When a Ga atom (bonded to 4 O; 3.30 Å from the defect) at interstitial H (charge +1; as a hydroxyl; nearest metals Ga at 2.4 Å, Ga at 2.7 Å, Ga at 3.1 Å, Ga at 3.3 Å and Ga at 3.3 Å) in Ga2O3 in the amorphous phase is calculated with r²SCAN (remark: such values missed their lab check; a learned potential made the glass), the quadrupole coupling C_Q of ⁷¹Ga is 35.5 MHz and the field-gradient asymmetry η is 0.71.
When a Ga atom (bonded to 4 O; to 5 O without the defect; 2.33 Å from the defect) at interstitial H (charge -1; as a hydroxyl; nearest metals Ga at 2.3 Å, Ga at 2.5 Å, Ga at 2.5 Å, Ga at 2.9 Å and In at 3.3 Å) in amorphous oxide with a metal composition of In:Ga:Zn = 1:4:1 is calculated with LAK on r2SCAN geometries (remark: such values missed their lab check; a learned potential made the glass; metals trap two of the electrons, and in HSE06 such forms are almost never as stable as charge +1; includes a lasting rearrangement of the glass), the quadrupole coupling C_Q of ⁷¹Ga is -11.2 MHz.
When a Ga atom (with a share of the trapped electrons; neighbours O at 1.89, 1.92 and 1.92 Å; H at 2.13 Å; nearest metal Ga at 2.39 Å; 1.44 Å from the defect) at an O vacancy holding one H (charge -1; as H on metal; the missing O was bonded to 1 In and 2 Ga; nearest metals Ga at 1.4 Å, Ga at 1.6 Å, In at 2.4 Å, Ga at 2.9 Å and Ga at 3.4 Å) in amorphous In-Ga oxide (In:Ga = 1:5) is calculated with LAK on r2SCAN geometries (remark: such values missed their lab check; a learned potential made the glass; metals trap two of the electrons, and in HSE06 such forms are almost never as stable as charge +1), the quadrupole coupling C_Q of ⁷¹Ga is -28.9 MHz and the field-gradient asymmetry η is 0.24.
When a Ga atom (neighbours O at 1.88, 1.92, 1.93 and 1.98 Å; H at 1.66 Å; nearest metal Ga at 2.80 Å; 1.66 Å from the defect) at interstitial H (charge -1; as H on metal; nearest metals Ga at 1.7 Å, Ga at 1.9 Å, Ga at 2.7 Å, Ga at 3.3 Å and Ga at 3.4 Å) in amorphous Ga-Zn oxide (Ga:Zn = 5:1) is calculated with HSE06 on r2SCAN geometries (remark: such values missed their lab check; a learned potential made the glass; usually not the lowest form at this charge), the quadrupole coupling C_Q of ⁷¹Ga is -17.0 MHz and the field-gradient asymmetry η is 0.29.
We ran r²SCAN on a Ga atom (neighbours O at 1.94, 1.95, 1.99 and 2.06 Å; H at 1.61 Å; nearest metal Ga at 2.77 Å; 1.61 Å from the defect) at interstitial H (charge -1; as H on metal; nearest metals Ga at 1.6 Å, Zn at 2.1 Å, Ga at 2.3 Å, Ga at 2.9 Å and Ga at 3.1 Å) in non-crystalline Ga-Zn oxide of metal composition Ga:Zn = 2:1 (remark: such values missed their lab check; a learned potential made the glass; usually not the lowest form at this charge; includes a lasting rearrangement of the glass) and found that its quadrupole coupling C_Q of ⁷¹Ga is 36.0 MHz and its field-gradient asymmetry η is 0.65.